Simulation summary

LDA on r2SCAN+rVV10 geometries predicts that a free-standing (101) film of 6 cation layers cut from tetragonal (P42/nmc) Hf0.5Zr0.5O2 (indexed on a 3.6 × 3.6 × 5.2 Å cell, Hf and Zr in alternate planes, with 2 H2O taken up on each face per 45 Å² cell) (remark: not checked against measurements; sensitive to the arrangement of H) has a magnitude of the difference between its faces' vacuum levels of 0.15 eV.
r2SCAN on r2SCAN+rVV10 geometries gives a free-standing (100) film of 6 cation layers cut from polar orthorhombic (Pca21) ZrO2 (polar axis c, with 2 HF taken up on each face per 26 Å² cell) (remark: not checked against measurements; sensitive to the arrangement of H) a magnitude of the difference between its faces' vacuum levels of 0.00 eV.
r2SCAN+rVV10 gives the 6-cation-layer unsupported (001) slab of anatase TiO₂ (space group I41/amd) (2×2 surface unit cell, area 57 Å², HF adsorbed on both sides, 6 on each) (remark: not checked against measurements; some molecules are loosely bound and turn easily; sensitive to the arrangement of H) a magnitude of the difference between its faces' vacuum levels of 0.00 eV and a change in ionisation energy from the bare film (from the bulk band edge, mean of both faces) of 0.65 eV.
r2SCAN+rVV10 gives an unsupported 8-cation-layer HfO₂ (-101) slab cleaved from the monoclinic P21/c phase (NH₃ adsorbed on both faces, 1 per 35 Å² on each) (remark: not checked against measurements; sensitive to the arrangement of H) a magnitude of the difference between its faces' vacuum levels of 0.79 eV and a change in ionisation energy from the bare film (from the bulk band edge, mean of both faces) of -1.04 eV.
LDA on r2SCAN+rVV10 geometries predicts that a free-standing (01-11) film of 6 cation layers cut from hexagonal (P-3m1) La2O3 (indexed using lattice parameters 3.9, 3.9 and 6.1 Å, 2×1 simulation cell, 1 H₂O per 55 Å² added to each of the two surfaces) (remark: not checked against measurements; sensitive to the arrangement of H) has a magnitude of the difference between its faces' vacuum levels of 0.00 eV.